Calculated properties

At the RPBE//rev-vdW-DF2 level, dissociation of adsorbed cyclo[CH(SiCl₂)CHCHCHCH] into adsorbed cyclo[CH(SiCl)CHCHCHCH] and adsorbed Cl on the Mo/Si-terminated tetragonal MoSi₂(110) slab shows a transition-state energy relative to the adsorbed reactant of 0.07 eV. According to rev-vdW-DF2, an ordered monolayer of the thiol C12H26S (R-SH → RS* + H*, R = dodecyl, H* on a surface anion) on clean MgO(100) (4.55 molecules/nm², 2 per cell) (remark: this kind of calculation missed its lab check; such tilts were far too large; protons moved, so the layer isn't quite the equation's product) has a mean chain tilt from the substrate normal of 39.5 °. At the harmonic transition-state theory on rev-vdW-DF2 level, the reaction Rh(C2H4)2(Cp)* → Rh(C2H4)2* + (Cp)* on Rh(111) precovered with 10.2 O per nm² (1.57 nm² surface supercell) (remark: this method missed its lab check on clean surfaces' barriers; includes a transfer of charge that depends on the cell, and is probably overstated; the barrier may be too high, as the path starts above the reactants' lowest state; DFT didn't follow the whole path; may be too fast, as any rise to the separated fragments isn't counted) shows a base-10 logarithm of the forward reaction rate constant in s⁻¹ at 200 °C of -2.3, a base-10 logarithm of the forward reaction rate constant in s⁻¹ at 300 °C of 0.3 and a base-10 logarithm of the forward reaction rate constant in s⁻¹ at 400 °C of 2.2. At the RPBE on rescaled rev-vdW-DF2 geometries level, outward diffusion of O at the Si/Ti-terminated C54-TiSi2(131) surface (axes a < b < c, the most weakly bound atom of an adsorbed layer of 5.4 O atoms/nm² (4 per cell), with the others left on the surface, from its most stable site up to 2.15 Å deep to that on the surface) (remark: not checked against measurements; metastable, as a structure with another adatom moved lies lower; a lower route may have been missed; the saddle leads to a state with another adatom moved) shows an overall activation energy (no ZPE) of 0.06 eV. According to LDA on PBEsol geometries, germanium atoms randomly occupying aluminum lattice sites in Al₃Sc in No. 221 (Al-site fraction 8%, overall site fraction 5.8/100) has a Fermi-level DOS per atom of 0.37 states/(eV atom). According to transition-state theory on HSE06-D3(BJ)//r2SCAN+rVV10, the etch step CHF3(g) → CHF2 (on 1 La and 1 O) + F (on 3 La), with the surface's La-O formed (CHF3 breaking its C-F bond) on bare hexagonal La2O3(0001) (1.20 nm² cell) (remark: not checked against measurements; a lower path may exist) has a decadic logarithm of the barrier-crossing frequency per vacant site in s⁻¹ from the gas at 1 Torr and 25 °C of -34.5, a decadic logarithm of the barrier-crossing frequency per vacant site in s⁻¹ from the gas at 1 Torr and 250 °C of -19.0, a decadic logarithm of the barrier-crossing frequency per vacant site in s⁻¹ from the gas at 1 Torr and 600 °C of -10.5, a common logarithm of the rate coefficient in s⁻¹ for crossing the barrier from the adsorbed state at 25 °C of -28.1, a common logarithm of the rate coefficient in s⁻¹ for crossing the barrier from the adsorbed state at 250 °C of -10.5 and a common logarithm of the rate coefficient in s⁻¹ for crossing the barrier from the adsorbed state at 600 °C of -1.1. According to HSE06-D3(BJ)//r2SCAN+rVV10 with a CCSD(T) cluster correction, the etch step (*Si)(*SiF)2SiF + H2O(g) → (*Si)(*SiF)2Si(OH) + HF(g) (H2O replacing F) on F-terminated Si(110) (one F per surface Si atom) (1.25 nm² supercell) (remark: not checked against measurements; includes a rearrangement after desorption) has an energy required to desorb the volatile reaction product of -0.33 eV. According to r2SCAN on r2SCAN+rVV10 geometries, the adsorbed product of the step O-H* + CrO2Cl2 → O-CrO2Cl* + HCl on α-cristobalite SiO₂ (101) with silanol number α_OH = 4.9 nm⁻² (single silanols) (adsorbate coverage of 0.61 per nm²) (remark: the product may have lower forms) has a change in the vacuum energy level from the adsorbate-free to the adsorbate-covered surface of -0.06 eV. According to harmonic transition-state theory on rev-vdW-DF2, the reaction Ir(MeCp)(cod)* → Ir(cyclo[CCH2CH2CHCHCH2CH2CH])(MeCp)* + H* on Ir(111) precovered with 3.7 N per nm² (1.61 nm² cell, cod: 1,5-cyclooctadiene) (remark: this method missed its lab check on clean surfaces' barriers; an adsorbate's ring lies on the surface, and has nearly left its metal) has a log10(k_rev/s⁻¹) at 300 °C, per site at unit coverages of -6.2. At the HSE06 (partly with r2SCAN force constants) + T-matrix level, a substitutional Zr impurity at the Al site in wurtzite AlN in No. 186 (net charge +1 e) (remark: not checked against measurements; the defect's scattering is probably a little low; a charged defect's resonance can depend on the cell's size) shows a first (lowest) phonon-scattering resonance frequency, from phase shifts, whether sharp or broad of 4.0 THz. According to HSE06 + one-dimensional multiphonon theory, a complex of a substitutional N impurity at the O site and a H interstitial in wurtzite ZnO (N↑ − N↓ equivalent to 1 μB at q = +3 and 0 μB at q = +2) (remark: one charge is never the lowest (negative U); the pair isn't bound at some charges; the repulsion is overstated; such values missed their lab check badly, and real capture can be far faster) has a direct MPE hole capture cross section at 300 K (initial charge +2) of 8.2e-23 cm², a direct MPE hole capture cross section at 450 K (initial charge +2) of 2.4e-21 cm², a C_p (300 K, direct multiphonon capture, defect charge q = +2 before capture) of 7.4e-16 cm³/s and an E_a(σ_p) near 300 K, q = +2 before capture of 0.24 eV. According to r2SCAN on r2SCAN+rVV10 geometries, the adsorbed product of the step N2H4 → NHNH2* + H* (N2H4 dissociates at a bond to H) on clean Ta(110) surface (adsorbate coverage of 0.81 per nm²) (remark: the product may have lower forms) has an electron work function (EWF) with adsorbate of 4.11 eV. At the PBEsol on HSE06 geometries level, a complex of a C-on-Si antisite defect and a substitutional S impurity at the C site in 4H-SiC in No. 186 (4H polytype, charge +1, spin 1/2, on the hexagonal site of C and the quasi-cubic site of Si, about Cs symmetry, nucleus: S with 3 Si at 2.13 to 2.15 Å, part of the defect, 2.45 Å from the atom with the most spin) shows a ³³S quadrupolar coupling constant C_Q of 13.8 MHz and a Voronoi atomic spin population ρ of 0.040 electrons. According to r2SCAN, W substitution for Ir at the coincidence-lattice interface between IrAl(110) and O-terminated α-quartz SiO₂(0001) (solute replacing the most compressed Ir atom, one per 1.27 nm², 10:6 surface-cell coincidence, 0° rotation, strain on SiO₂ 1.4% and -0.6%) (remark: not checked against measurements; an idealized interface, with no sites tried inside the SiO2; the partner has distorted; the host has moments that may be an artifact) has a segregation energy relative to a substitutional site in bulk IrAl (negative = favorable segregation) of 0.33 eV. According to r2SCAN, a substitutional Se impurity at the O site in m-ZrO₂ (3-fold Zr-coordinated O site, mean distance 2.09 Å, total magnetic moment 0 μB for q = 0 and 1 μB for q = -1) (remark: one charge would lose its carrier to a band; from an extrapolated curve; such barriers missed their lab check, and real ones can be far lower) has a classical electron-capture energy barrier from the crossing of the configuration-coordinate curves, initial charge 0 of 0.14 eV and a Marcus-theory energy barrier to electron capture, initial charge 0 of 0.15 eV. According to r2SCAN on r2SCAN+rVV10 geometries, one H2 molecule in vitreous ZrSiO₄ (remark: not checked against measurements; a learned potential made the glass) has an E_sol (most stable site, vs. free gas, < 0 if bound, median of 5 cells) of 0.02 eV. At the rev-vdW-DF2 level, an ordered monolayer of the aminosilane C10H17NSi (O-H* + R-SiMe2(NMe2) → O-SiMe2R* + HNMe2, R = phenyl) on hydroxylated rutile SnO2(110), with 4.7 terminal OH and 4.7 bridging OH per nm² (3.11 molecules/nm², 2 per cell) (remark: this kind of calculation missed its lab check; sensitive to the slab's thickness; such tilts were far too large) shows a mean chain tilt from the substrate normal of 31 °. According to HSE06, O_i in amorphous In₂O₃ (site where the 0 charge state forms a peroxide anion, each O coordinated to two In, at 2.12 and 2.20 Å for one O and 2.17 and 2.21 Å for the other) (remark: a learned potential made the glass; not checked against measurements, and a related check on crystals missed; a single hole may be bound too weakly; one site in one model; includes a lasting rearrangement of the glass) has an E_CBM - E(0/-) of 0.25 eV, an E_CBM - E(-/2-) of 1.07 eV, an E(0/-) - E_VBM of 1.79 eV and an E(-/2-) - E_VBM of 0.97 eV. According to r2SCAN, an O atom (bonded to 2 Ga and 1 Zn; 3.08 Å from the defect) at interstitial H (charge -1; as H on metal; nearest metals Ga at 1.6 Å, Ga at 2.3 Å, Ga at 2.8 Å, Ga at 2.9 Å and Zn at 3.0 Å) in a-GaZnO (Ga:Zn = 5:1) (remark: not checked against measurements; a learned potential made the glass; usually not the lowest form at this charge; without the cell's charged background, about 0.2 eV higher per unit of positive charge; with the core hole its sign may differ) has an O 1s binding energy shift without final-state effects, relative to the O average in the defect-free film of -0.17 eV and an O 1s BE shift (initial state only, same atom, defective minus pristine) of -0.11 eV. According to optB88-vdW//rev-vdW-DF2, the reaction Zr(CH3)2Cp2* → Zr(CH3)Cp2* + CH3* on Al-terminated D023-ZrAl3(110) (remark: this method puts whole depositions too far uphill) has a Δ_rE for separately adsorbed species of -0.77 eV. At the RPBE level, GeH4 adsorbed on bare Cu(100) (coverage 0.99 per nm², reacted: split into GeH3 (on Cu) and H (on Cu), 1 Ge-H bond opened) (remark: the same calculation in r2SCAN+rVV10 missed its lab check) shows a reaction energy for chemisorption from the gas, with reaction at the surface (negative = exothermic) of -0.35 eV. At the HSE06 level, a complex of a substitutional Ca impurity at the La site and a vacant O site in rhombohedral LaAlO₃ in No. 167 (most stable geometry for each charge state) (remark: rough, as the host's stress is far from linear; the pair may not be bound; the supercell may bias an open shell's anisotropy; its two charges lie on unlike sites or axes; not checked against measurements) shows a (0/-1) charge transition level above the VBM at -1.5% hydrostatic volume change of 4.131 eV, a (0/-1) charge transition level above the VBM at +1.5% hydrostatic volume change of 4.140 eV, a (0/-1) charge transition level above the VBM at +2% biaxial strain in the (001) plane of 4.087 eV, a (0/-1) charge transition level above the VBM at -1% strain under uniaxial stress along [100], most favorable defect orientation of 4.048 eV and a (0/-1) charge transition level above the VBM at +1% strain under uniaxial stress along [100], most favorable defect orientation of 4.090 eV. At the PBEsol level, the band of the bend of OH bonded to two Hf (the lower in wavenumber of 2 such; 3 modes per cell) at the reacting site before the step O-H* + TiCl4 → O-TiCl3* + HCl on hydroxylated (-111) surface of monoclinic HfO₂ with 2.3 terminal OH/nm² and 2.3 bridging OH/nm² (1.3 nm² supercell) (remark: such values missed their lab check in r2SCAN+rVV10) shows an intensity-weighted mean harmonic frequency of 1012 cm⁻¹. According to r2SCAN+rVV10, a shorted capacitor of polar (Pca21) Hf0.5Zr0.5O2 (111) between Ru(0001) electrodes (6 cation planes thick, ordered alloy, hcp Ru strained to fit the film, abrupt single-domain model, polarization counted from cubic fluorite, with Mo in place of the metal of the electrode's first plane at its top interface) (remark: not checked against measurements) has a ferroelectric modulation of the two-interface mean electron barrier (P↑ minus P↓) of -0.08 eV, an energy difference between the two polarisation directions (upward minus downward) of 0.10 J m-2 and a top-electrode voltage at which both polarization states are equally stable (to first order) of -0.14 V. According to r2SCAN, polar orthorhombic (Pca21) Hf0.5Zr0.5O2 with Sc on 3.12% of the cation sites and F on 1.56% of the anion sites (stress-free, one quasi-random Zr16Hf15ScO63F cell, uniform polarization reversal with the polar and spacer layers swapping roles) (remark: the same calculation in r2SCAN+rVV10 missed its lab check; another path to the same state is lower; real films switch at far lower fields) has an E_c,int from the path's maximum slope, forward direction of 14.3 MV/cm and an intrinsic coercive field for backward switching, from the steepest slope of the energy path of 12.2 MV/cm. At the r2SCAN level, a Ga atom (bonded to 4 O; 3.34 Å from the defect) at an O vacancy holding one H (charge -1; as H on metal; the missing O was bonded to 2 Ga and 1 Zn; nearest metals Ga at 1.8 Å, Ga at 1.9 Å, Ga at 3.1 Å, Ga at 3.1 Å and Zn at 3.3 Å) in a-GaZnO (Ga:Zn = 2:1) (remark: not checked against measurements; a learned potential made the glass; metals trap two of the electrons; without the cell's charged background, about 0.2 eV higher per unit of positive charge; with the core hole its sign may differ) shows a Ga 1s binding energy shift without final-state effects, relative to the Ga average in the defect-free film of -0.10 eV and a Ga 1s BE shift (initial state only, same atom, defective minus pristine) of 0.01 eV. At the r2SCAN with semicore states level, an In atom (bonded to 6 O at 2.09 to 2.27 Å) in amorphous In-Ga oxide (In:Ga = 2:1) (defect-free, quenched sample 5) (remark: such values missed their lab check, which had only other elements; a learned potential made the glass) shows a ¹¹⁵In C_Q of -95 MHz. At the transition-state theory on HSE06-D3(BJ)//r2SCAN+rVV10 with a ωB97M-V cluster correction level, the etch step (*GeF)(*Si)2SiF + HF(g) → (*Si)2SiF2 + *GeHF (HF breaking the Si-Ge dimer bond) on F/Si₀.₅Ge₀.₅(100)-(2×1) at a coverage of one F on each dimer atom (1.22 nm² surface cell, reaction at Si breaking its 2.47 Å bond, initial-state bond distances 1.60 Å (F), 2.35 Å (Si), 2.36 Å (Si) and 2.47 Å (Ge)) (remark: r2SCAN+rVV10 missed its lab check on barriers; one random arrangement of the alloy) shows a common logarithm of the rate coefficient in s⁻¹ for crossing the barrier from the adsorbed state at 25 °C of -10.8, a common logarithm of the rate coefficient in s⁻¹ for crossing the barrier from the adsorbed state at 250 °C of -0.7 and a common logarithm of the rate coefficient in s⁻¹ for crossing the barrier from the adsorbed state at 600 °C of 4.7. At the HISS level, interstitial H in the near-interface region of the Al₂O₃/In₀.₅Ga₀.₅As(110) system (0.1 Å into the In0.5Ga0.5As from interface 2, the lower (110) face of In0.5Ga0.5As against Al2O3, bonded to 1 As at charge +1, bonded to 1 Ga at charge -1, Fermi level at the VBM of In0.5Ga0.5As, against H2 molecules) (remark: one site in one model; its depth differs with its charge; not checked against measurements) shows an E_form(q = +1) of -0.25 eV. At the r2SCAN level, Mg migration by the vacancy mechanism in HfC in Fm-3m (on Hf's site, paired with a vacancy of Hf) (remark: not checked against measurements) shows a solute–vacancy binding energy (positive = attractive) of 1.59 eV. At the HSE06 level, Fe on B's site in BN in F-43m (charge 0, spin 5/2, about Td symmetry, nucleus: Fe with 4 N at 1.81 Å, part of the defect and with the most spin) (remark: transition-metal guests' couplings missed their lab check; the orbital term is left out, and may be large) shows a ⁵⁷Fe principal HFCC (least of the three by magnitude) of -12.7 MHz, a principal value of A(⁵⁷Fe) with the middle absolute value of -12.7 MHz, a principal ⁵⁷Fe hyperfine coupling constant of largest magnitude of -12.7 MHz and a core-polarization contribution to the ⁵⁷Fe isotropic hyperfine coupling constant of -24.6 MHz. According to ωB97M-V/C-PCM//B3LYP-D4, the aqueous cleavage of the Si-O bond of Si(OSiH3)(OH)2-OSiH3 (a cluster model of SiO2) by H3PO4 (2 further explicit waters, etchant at 1 mol/L, associative path) (remark: this method missed its lab check) has a Gibbs energy change ΔG for forming the prereaction complex from the separated reactants at 25 °C of 17.4 kJ mol⁻¹, a free energy of the Si–O bond-forming transition state TS1 relative to the isolated reactants at 25 °C of 37.5 kJ mol⁻¹, a G(first intermediate, adduct) − G(separated reactants) at 25 °C of 33.4 kJ mol⁻¹, a TS2 free energy referenced to the free reactants (H-transfer step, T = 25 °C) of 69.9 kJ mol⁻¹, a relative free energy at 25 °C of the adduct formed as the second intermediate, with the sum of the isolated reactants set to zero of 60.2 kJ mol⁻¹ and a G(product complex) − G(separated reactants) at 25 °C of 21.4 kJ mol⁻¹.